Within r²SCAN, an O atom (bonded to 2 Ga and 1 Zn; 3.45 Å from the defect) at interstitial H (charge -1; as H on metal; nearest metals In at 1.7 Å, Ga at 2.8 Å, Ga at 3.5 Å and Zn at 3.7 Å) in reduced-density amorphous InGaZnO₄ (ρ = 4.75 g cm⁻³) (remark: not checked against measurements; a learned potential made the glass; usually not the lowest form at this charge; without the cell's charged background, about 0.2 eV higher per unit of positive charge; with the core hole its sign may differ) is found to have an O 1s XPS binding energy shift (initial-state approximation) referenced to the mean of all O sites in the defect-free film of 0.04 eV and a defect-induced initial-state shift in the O 1s binding energy of the same atom of -0.20 eV.

An O atom (bonded to 1 In, 1 Ga and 1 Zn; to 2 In and 1 Zn without the defect; 2.68 Å from the defect) at interstitial H (charge -1; as H on metal; nearest metals Zn at 1.9 Å, In at 1.9 Å, Ga at 2.6 Å, In at 2.8 Å and Zn at 2.8 Å) in non-crystalline In–Ga–Zn oxide with [In]:[Ga]:[Zn] = 1:3:2 was studied in r²SCAN (remark: not checked against measurements; a learned potential made the glass; usually not the lowest form at this charge; includes a lasting rearrangement of the glass; without the cell's charged background, about 0.2 eV higher per unit of positive charge; with the core hole its sign may differ), where its O 1s XPS binding energy shift (initial-state approximation) referenced to the mean of all O sites in the defect-free film equals -0.44 eV and its defect-induced initial-state shift in the O 1s binding energy of the same atom equals 0.21 eV.

An O atom (bonded to 2 In and 2 Zn; 3.13 Å from the defect) at an O vacancy holding two H (charge 0; as two H on metals; the missing O was bonded to 2 In and 2 Zn; nearest metals Zn at 2.0 Å, In at 2.1 Å, In at 2.2 Å, Zn at 2.5 Å and Zn at 3.4 Å) in non-crystalline In–Ga–Zn oxide with [In]:[Ga]:[Zn] = 2:1:1 was studied in r²SCAN (remark: not checked against measurements; a learned potential made the glass; with the core hole its sign may differ), where its O 1s XPS binding energy shift (initial-state approximation) referenced to the mean of all O sites in the defect-free film equals 0.38 eV and its defect-induced initial-state shift in the O 1s binding energy of the same atom equals 0.29 eV.

Within r²SCAN, an O atom (bonded to 4 In; 3.41 Å from the defect) at interstitial H (charge -1; as a hydroxyl; nearest metals In at 2.6 Å, In at 2.7 Å, In at 2.7 Å, In at 3.2 Å and In at 3.2 Å) in amorphous-phase In₂O₃ (remark: not checked against measurements; a learned potential made the glass; it may ionize in a larger cell; metals trap two of the electrons, and in HSE06 such forms are almost never as stable as charge +1; includes a lasting rearrangement of the glass; without the cell's charged background, about 0.2 eV higher per unit of positive charge; with the core hole its sign may differ) is found to have an O 1s XPS binding energy shift (initial-state approximation) referenced to the mean of all O sites in the defect-free film of -0.10 eV and a defect-induced initial-state shift in the O 1s binding energy of the same atom of 0.00 eV.

Within r²SCAN, an O atom (bonded to 1 Ga and 2 Zn; 2.93 Å from the defect) at interstitial H (charge -1; as H on metal; nearest metals Zn at 1.6 Å, Zn at 1.8 Å, Zn at 2.8 Å, Zn at 3.2 Å and Ga at 3.3 Å) in amorphous Ga-Zn-O with Ga:Zn = 1:2 (remark: not checked against measurements; a learned potential made the glass; usually not the lowest form at this charge; includes a lasting rearrangement of the glass; without the cell's charged background, about 0.2 eV higher per unit of positive charge; with the core hole its sign may differ) is found to have an O 1s XPS binding energy shift (initial-state approximation) referenced to the mean of all O sites in the defect-free film of -0.83 eV and a defect-induced initial-state shift in the O 1s binding energy of the same atom of -0.07 eV.

An O atom (bonded to 3 In and 1 Zn; to 2 In and 2 Zn without the defect; 2.70 Å from the defect) at interstitial H (charge -1; as a hydroxyl; nearest metals Zn at 2.3 Å, Zn at 2.4 Å, In at 2.7 Å, In at 2.7 Å and In at 3.1 Å) in non-crystalline In–Ga–Zn oxide with [In]:[Ga]:[Zn] = 5:1:6 was studied in r²SCAN (remark: not checked against measurements; a learned potential made the glass; metals trap two of the electrons, and in HSE06 such forms are almost never as stable as charge +1; includes a lasting rearrangement of the glass; without the cell's charged background, about 0.2 eV higher per unit of positive charge; with the core hole its sign may differ), where its O 1s XPS binding energy shift (initial-state approximation) referenced to the mean of all O sites in the defect-free film equals 0.07 eV and its defect-induced initial-state shift in the O 1s binding energy of the same atom equals 0.23 eV.

Within r²SCAN, an O atom (bonded to 2 In and 2 Zn; 3.50 Å from the defect) at interstitial H (charge -1; as H on metal; nearest metals Zn at 1.7 Å, Zn at 1.8 Å, In at 2.4 Å, In at 3.2 Å and Ga at 3.2 Å) in non-crystalline In–Ga–Zn oxide with [In]:[Ga]:[Zn] = 4:2:3 (remark: not checked against measurements; a learned potential made the glass; usually not the lowest form at this charge; includes a lasting rearrangement of the glass; without the cell's charged background, about 0.2 eV higher per unit of positive charge; with the core hole its sign may differ) is found to have an O 1s XPS binding energy shift (initial-state approximation) referenced to the mean of all O sites in the defect-free film of -0.06 eV and a defect-induced initial-state shift in the O 1s binding energy of the same atom of 0.04 eV.

Within r²SCAN, an O atom (neighbours Zn at 1.89 Å (which has 3 O), Zn at 2.05 Å (5 O), Zn at 2.06 Å (4 O), Zn at 2.15 Å (4 O); 2.86 Å from the defect) at an O vacancy (charge 0; the missing O was bonded to 4 Zn; nearest metals Zn at 1.7 Å, Zn at 1.8 Å, Zn at 2.0 Å, Zn at 2.1 Å and Zn at 2.8 Å) in non-crystalline In–Ga–Zn oxide with [In]:[Ga]:[Zn] = 1:1:4 (remark: not checked against measurements; a learned potential made the glass; with the core hole its sign may differ) is found to have an O 1s XPS binding energy shift (initial-state approximation) referenced to the mean of all O sites in the defect-free film of 0.43 eV and a defect-induced initial-state shift in the O 1s binding energy of the same atom of 0.19 eV.

An O atom (bonded to 2 In and 1 Ga; to 2 In, 1 Ga and 1 Zn without the defect; 2.84 Å from the defect) at an O vacancy holding one H (charge +1; as H on metal; the missing O was bonded to 1 In and 2 Ga; nearest metals Ga at 1.8 Å, In at 2.3 Å, Ga at 2.7 Å, In at 3.6 Å and In at 3.6 Å) in amorphous In-Ga-Zn oxide (In:Ga:Zn = 4:1:1) was studied in r²SCAN (remark: not checked against measurements; a learned potential made the glass; without the cell's charged background, about 0.2 eV higher per unit of positive charge; with the core hole its sign may differ), where its O 1s XPS binding energy shift (initial-state approximation) referenced to the mean of all O sites in the defect-free film equals -0.30 eV and its defect-induced initial-state shift in the O 1s binding energy of the same atom equals -0.19 eV.

Within r²SCAN, an O atom (bonded to 1 In and 2 Ga; to 2 In and 2 Ga without the defect; 2.94 Å from the defect) at an O vacancy (charge +2; the missing O was bonded to 2 In and 1 Ga; nearest metals In at 2.5 Å, In at 2.6 Å, Ga at 2.9 Å, Ga at 3.1 Å and In at 3.5 Å) in amorphous In-Ga-O with In:Ga = 3:1 (remark: not checked against measurements; a learned potential made the glass; without the cell's charged background, about 0.2 eV higher per unit of positive charge; with the core hole its sign may differ) is found to have an O 1s XPS binding energy shift (initial-state approximation) referenced to the mean of all O sites in the defect-free film of 0.22 eV and a defect-induced initial-state shift in the O 1s binding energy of the same atom of -0.20 eV.

An O atom (bonded to 3 Ga; 3.18 Å from the defect) at interstitial H (charge -1; as H on metal; nearest metals Ga at 1.5 Å, Ga at 3.0 Å, Ga at 3.1 Å, Ga at 3.1 Å and Ga at 3.2 Å) in amorphous-phase Ga₂O₃ was studied in r²SCAN (remark: not checked against measurements; a learned potential made the glass; usually not the lowest form at this charge; without the cell's charged background, about 0.2 eV higher per unit of positive charge; with the core hole its sign may differ), where its O 1s XPS binding energy shift (initial-state approximation) referenced to the mean of all O sites in the defect-free film equals -0.52 eV and its defect-induced initial-state shift in the O 1s binding energy of the same atom equals 0.03 eV.

An O atom (bonded to 1 Ga and 2 Zn; 3.39 Å from the defect) at an O vacancy (charge 0; the missing O was bonded to 2 Ga and 1 Zn; nearest metals Ga at 1.4 Å, Ga at 1.6 Å, Zn at 1.7 Å, Zn at 3.3 Å and Zn at 3.4 Å) in amorphous Ga-Zn-O with Ga:Zn = 1:5 was studied in r²SCAN (remark: not checked against measurements; a learned potential made the glass; with the core hole its sign may differ), where its O 1s XPS binding energy shift (initial-state approximation) referenced to the mean of all O sites in the defect-free film equals -0.49 eV and its defect-induced initial-state shift in the O 1s binding energy of the same atom equals 0.00 eV.